| Formula | Symmetry | System | Theory | Remark | Result |
|---|---|---|---|---|---|
| monoclinic GaAl7N8 | Cm | bismuth-for-gallium substitution, ordered phase of the alloy | DD-RSH-CAM | spin-orbit coupling matters here, and is left out | (+2/+1) defect level above the top of the valence band 2.58 eV; (+2/+1) defect level below the bottom of the conduction band 3.40 eV; (+1/0) defect level above the top of the valence band 3.31 eV; (+1/0) defect level below the bottom of the conduction band 2.68 eV |
| diamond cubic silicon | Fd-3m | pair made of the vacancy and an interstitial chlorine atom, net magnetization 0 μB (q = +1), 1 μB (q = 0) | DFT-HSE06 | may be a broken-symmetry spin state | (+1/0) defect level above the top of the valence band 0.76 eV; (+1/0) defect level below the bottom of the conduction band 0.38 eV |
| alpha-gallium oxide | R-3c | boron-for-gallium substitution | G0W0 from r²SCAN + r²SCAN relaxation energies | an unsure finite-size correction; the carriers may be the host's own; a charge may not be stable; the host's gap may be too narrow; the carriers probably lie mostly on the host's atoms; not converged with the cell's size; not checked against measurements | (+4/+3) defect level above the top of the valence band 0.52 eV |
| hexagonal gallium nitride | - | rhenium-for-gallium substitution, lowest-energy configuration for each charge state | HSEsol | not checked against measurements | (+2/+1) defect level above the top of the valence band 1.96 eV; pressure derivative of the (+2/+1) level position above the valence-band maximum -8 meV/GPa; pressure derivative of the (+2/+1) level depth below the conduction-band minimum 45 meV/GPa |
| beta-silicon nitride | - | pair made of a carbon-for-silicon substitution and an interstitial hydrogen atom, lowest-energy configuration for each charge state | DFT-r2SCAN | not checked against measurements | (−1/−3) defect level above the top of the valence band 3.92 eV; pressure derivative of the (-1/-3) level position above the valence-band maximum 27 meV/GPa; pressure derivative of the (-1/-3) level depth below the conduction-band minimum -13 meV/GPa |
| zinc blende SiGe | F-43m | tantalum-for-silicon substitution, ordered alloy, ground-state structure in each charge state | DFT-HSE06 | not checked against measurements | (0/−1) defect level above the top of the valence band 0.63 eV; pressure derivative of the (0/-1) level position above the valence-band maximum 2 meV/GPa; pressure derivative of the (0/-1) level depth below the conduction-band minimum -20 meV/GPa |
| orthorhombic silicon carbodiimide nitride (Si2CN4) | Aea2 | interstitial arsenic atom | G0W0 from r²SCAN + r²SCAN relaxation energies | a lower state may be missing; the carriers may be the host's own; a charge may not be stable; the host's gap may be too narrow; not converged with the cell's size; not checked against measurements | (−1/−2) defect level above the top of the valence band 5.17 eV |
| nitrogen incorporated in place of oxygen in a low-density amorphous InGaZnO4 network (mass density 5.24 g/cm³) | - | O site, original bond lengths 1.82 Å (Ga), 2.15 Å (In), 2.19 Å (In) | DFT-HSE06 | a learned potential made the glass; not checked against measurements, and a related check on crystals missed; one site in one model | (+1/−1) defect level above the top of the valence band 1.63 eV |
| intralayer interstitial Ga_i in unsupported monolayer GaTe | - | - | dielectric-dependent range-separated hybrid r²SCAN | the same atoms are lower as another defect; one charge is never the lowest in HSE06 (negative U); such values missed their lab check | (+1/0) defect level above the top of the valence band 1.73 eV; (+1/0) defect level below the bottom of the conduction band 1.11 eV; (+1/0) charge transition level relative to the vacuum level -4.36 eV; (0/−1) defect level above the top of the valence band 1.74 eV; (0/−1) defect level below the bottom of the conduction band 1.09 eV; (0/-1) charge transition level relative to the vacuum level -4.35 eV |
| C-for-Se substitution in a freestanding 2H-phase WSe2 monolayer | - | - | dielectric-dependent range-separated hybrid r²SCAN | such values missed their lab check | (0/−1) defect level above the top of the valence band 1.50 eV; (0/−1) defect level below the bottom of the conduction band 1.07 eV; (0/-1) charge transition level relative to the vacuum level -4.26 eV; (−1/−2) defect level above the top of the valence band 2.65 eV; (−1/−2) defect level below the bottom of the conduction band -0.08 eV; (-1/-2) charge transition level relative to the vacuum level -3.11 eV |
| Si on B's site in free-standing monolayer h-BN | - | - | r²SCAN+rVV10 | such values missed their lab check | (+1/0) defect level above the top of the valence band 1.05 eV; (+1/0) charge transition level relative to the vacuum level -4.99 eV; (0/−1) defect level above the top of the valence band 3.90 eV; (0/-1) charge transition level relative to the vacuum level -2.14 eV |
| monoclinic zirconia | - | ruthenium-for-zirconium substitution, net magnetization 2 μB (q = 0), 1 μB (q = -1) | DFT-r2SCAN | this method missed its lab check | (0/−1) defect level above the top of the valence band 2.25 eV; (0/−1) defect level below the bottom of the conduction band 1.90 eV |